Simulation summary

| crystal | case | theory | remark | stable charge state with the Fermi level at the VBM of monoclinic HfO2 [e] | lowest-formation-energy charge state for E_F at the conduction band edge of m-HfO2 [e] |
|---|---|---|---|---|---|
| O_i near the m-HfO2(001)/a-SiO2 interface | 0.3 Å into the monoclinic HfO2 from interface 2, bonded to 2 Si at charge +2, bonded to 2 Si at charge -2 | DFT-r2SCAN | one site in one model; shallow levels aren't counted; the defect moves or rebonds away from this site; its depth differs with its charge | 2 | -2 |